Calculated properties

crystal  symmetry  case  method  remark  result
zinc-blende SiGe  F-43m  P on Si's site next to a vacancy of Ge, an ordered alloy, net spin 1 μB at charge 0 and 0 μB at charge -1  r2SCAN  the same atoms are lower as another defect  generalised configuration coordinate offset ΔQ between the 0 and -1 charge states 5.46 amu^½ Å; largest atomic displacement between the 0 and -1 charge states 0.55 angstrom
B4 ZnO  -  rhenium on the zinc site (Re_Zn), total magnetic moment 2 μB for q = +3 and 3 μB for q = +2  HSE06  -  generalised configuration coordinate offset ΔQ between the +3 and +2 charge states 4.12 amu^½ Å; largest atomic displacement between the +3 and +2 charge states 0.24 angstrom
rutile GeO₂  P4₂/mnm, no. 136  germanium vacancy (V_Ge), total spin moment of 1 μB in the -1 charge state and 2 μB in the -2 charge state, with a metastable structure in the -1 charge state  HSE06  may be a broken-symmetry spin state  generalised configuration coordinate offset ΔQ between the -1 and -2 charge states 2.13 amu^½ Å; largest atomic displacement between the -1 and -2 charge states 0.16 angstrom
monoclinic ZrO₂  -  lanthanum on the zirconium site (La_Zr), total magnetic moment 1 μB for q = 0 and 0 μB for q = -1  r2SCAN  the same atoms are lower as another defect  generalised configuration coordinate offset ΔQ between the 0 and -1 charge states 2.54 amu^½ Å; largest atomic displacement between the 0 and -1 charge states 0.21 angstrom
rhombohedral perovskite LaAlO₃  -  nitrogen on the oxygen site (N_O), total spin moment of 1 μB in the +2 charge state and 2 μB in the +1 charge state, with a metastable structure in the +1 charge state  r2SCAN  one charge is never the lowest (negative U); a lower electronic state was found  generalised configuration coordinate offset ΔQ between the +2 and +1 charge states 4.32 amu^½ Å; largest atomic displacement between the +2 and +1 charge states 0.38 angstrom
α-Al₂O₃  -  tellurium on the oxygen site (Te_O), total magnetic moment 0 μB for q = +4 and 1 μB for q = +3  r2SCAN  it has rearranged away from the named sites; one charge is never the lowest (negative U); an unsure charge correction  generalised configuration coordinate offset ΔQ between the +4 and +3 charge states 2.92 amu^½ Å; largest atomic displacement between the +4 and +3 charge states 0.23 angstrom
diamond cubic Si  -  substitutional gold next to substitutional nitrogen (Au_Si–N_Si), total magnetic moment 1 μB for q = +1 and 2 μB for q = 0  DD-r2SCAN  the spin is unsure  generalised configuration coordinate offset ΔQ between the +1 and 0 charge states 1.58 amu^½ Å; largest atomic displacement between the +1 and 0 charge states 0.09 angstrom
3C-SiC  -  native silicon interstitial (Siᵢ), total magnetic moment 1 μB for q = +1 and 0 μB for q = 0  HISS  one charge is never the lowest (negative U)  generalised configuration coordinate offset ΔQ between the +1 and 0 charge states 0.73 amu^½ Å; largest atomic displacement between the +1 and 0 charge states 0.06 angstrom